First-principles data

formula & case & theory & remark & result \\
\hline
Fd-3m silicon host with beryllium impurities at 3.12% occupancy of the Si site (1.5×10²¹ cm⁻³) & periodic array of neutral dopants, at the undoped r2SCAN lattice, no spin-orbit coupling & r2SCAN & the same calculation in HSE06 missed its lab check & theoretical band gap change of the undoped host at the same hole concentration in a jellium background 0.063 eV; hole optical mass in the jellium-doped pure host at equal carrier density 0.438 m0; unscreened Drude plasma frequency of the pure host with equivalent jellium-compensated hole doping 3.12 eV \\
InAlP$_{2}$(P-4m2):S_P 1.56%, 3.4×10²⁰ cm⁻³ & ordered alloy, periodic array of neutral dopants, at the undoped r2SCAN lattice, no spin-orbit coupling & r2SCAN & the same calculation in HSE06 missed its lab check & theoretical host band gap change from the same number of free electrons alone (jellium countercharge, no dopant atoms) -0.005 eV \\
orthorhombic Pmc2₁ MgZnO$_{2}$ with Zr at 1.3×10²¹ cm⁻³ on 6.25% of Mg sites & ordered alloy, periodic array of neutral dopants, at the undoped r2SCAN lattice, no spin-orbit coupling & HSE06 on r2SCAN geometries & this method missed its lab check & theoretical host band gap change from the same number of free electrons alone (jellium countercharge, no dopant atoms) -0.300 eV; optical band gap widening (undoped host, same electron concentration, jellium background) 1.419 eV; optical effective mass for the same electron doping modelled by a uniform neutralising background instead of dopants 0.548 m0; unscreened ħω_p (undoped host, same electron count, jellium background) 2.58 eV \\
Se-doped InSb (F-43m, 4.5×10²⁰ cm⁻³, 3.12% of Sb sites substituted) & periodic array of neutral dopants, at the undoped r2SCAN+rVV10 lattice, no spin-orbit coupling & LAK on r2SCAN geometries & the same calculation in HSE06 missed its lab check & theoretical host band gap change from the same number of free electrons alone (jellium countercharge, no dopant atoms) -0.005 eV \\
As-doped CdTe (F-43m, 9.0×10²⁰ cm⁻³, 6.25% of Te sites substituted) & periodic array of neutral dopants, at the undoped r2SCAN+rVV10 lattice, no spin-orbit coupling & TASK on r2SCAN geometries & the same calculation in HSE06 missed its lab check & theoretical band gap change of the undoped host at the same hole concentration in a jellium background 0.033 eV; optical bandgap increase of the undoped host with as many holes in a homogeneous neutralizing background 0.393 eV; hole optical mass in the jellium-doped pure host at equal carrier density 0.646 m0; unscreened Drude plasma frequency of the pure host with equivalent jellium-compensated hole doping 1.39 eV \\
Sn-doped InAs (F-43m, 5.6×10²⁰ cm⁻³, 3.12% of As sites substituted) & periodic array of neutral dopants, at the undoped r2SCAN+rVV10 lattice, no spin-orbit coupling & HSE06 on r2SCAN geometries & this method missed its lab check & theoretical band gap change of the undoped host at the same hole concentration in a jellium background -0.008 eV; optical bandgap increase of the undoped host with as many holes in a homogeneous neutralizing background 0.382 eV; hole optical mass in the jellium-doped pure host at equal carrier density 0.449 m0; unscreened Drude plasma frequency of the pure host with equivalent jellium-compensated hole doping 1.31 eV \\
α-Ga$_{2}$O$_{3}$ in space group R-3c with F on 1.04% of its O sites, N(F) = 6.5×10²⁰ cm⁻³ & periodic array of neutral dopants, at the undoped r2SCAN lattice, no spin-orbit coupling & r2SCAN & the same calculation in HSE06 missed its lab check & theoretical host band gap change from the same number of free electrons alone (jellium countercharge, no dopant atoms) -0.009 eV; optical effective mass for the same electron doping modelled by a uniform neutralising background instead of dopants 0.373 m0; unscreened ħω_p (undoped host, same electron count, jellium background) 1.55 eV \\
Be-doped SiGe (F-43m, 3.7×10²⁰ cm⁻³, 1.56% of Ge sites substituted) & ordered alloy, periodic array of neutral dopants, at the undoped r2SCAN lattice, no spin-orbit coupling & r2SCAN & the same calculation in HSE06 missed its lab check & theoretical band gap change of the undoped host at the same hole concentration in a jellium background 0.016 eV; hole optical mass in the jellium-doped pure host at equal carrier density 0.318 m0; unscreened Drude plasma frequency of the pure host with equivalent jellium-compensated hole doping 1.78 eV \\
Sn-doped GaP (F-43m, 7.7×10²⁰ cm⁻³, 3.12% of Ga sites substituted) & periodic array of neutral dopants, at the undoped r2SCAN lattice, no spin-orbit coupling & TASK on r2SCAN geometries & the same calculation in HSE06 missed its lab check & theoretical host band gap change from the same number of free electrons alone (jellium countercharge, no dopant atoms) -0.023 eV \\
BAs (F-43m) with C on 6.25% of the As sites (2.3×10²¹ cm⁻³) & periodic array of neutral dopants, at the undoped r2SCAN lattice, no spin-orbit coupling & LAK on r2SCAN geometries & the same calculation in HSE06 missed its lab check & theoretical band gap change of the undoped host at the same hole concentration in a jellium background 0.036 eV; hole optical mass in the jellium-doped pure host at equal carrier density 0.389 m0; unscreened Drude plasma frequency of the pure host with equivalent jellium-compensated hole doping 2.84 eV \\
GaAlAs2 (P-4m2) with Si on 6.25% of the Al sites (6.8×10²⁰ cm⁻³) & ordered alloy, periodic array of neutral dopants, at the undoped r2SCAN lattice, no spin-orbit coupling & TASK on r2SCAN geometries & the same calculation in HSE06 missed its lab check & theoretical host band gap change from the same number of free electrons alone (jellium countercharge, no dopant atoms) -0.017 eV \\
F-43m AlP with [Te_P] = 1.5×10²¹ cm⁻³ (6.25% of P sites) & periodic array of neutral dopants, at the undoped r2SCAN lattice, no spin-orbit coupling & TASK on r2SCAN geometries & the same calculation in HSE06 missed its lab check & theoretical host band gap change from the same number of free electrons alone (jellium countercharge, no dopant atoms) -0.093 eV; optical effective mass for the same electron doping modelled by a uniform neutralising background instead of dopants 0.427 m0; unscreened ħω_p (undoped host, same electron count, jellium background) 2.22 eV \\